First-principles data

At the PBE0 level, CuSO4 (Pnma) shows a calculated least direct gap of 4.68 eV. According to r2SCANh, cubic vacancy-ordered double perovskite rubidium hexaiodotellurate(IV) has a calculated least direct gap of 2.26 eV.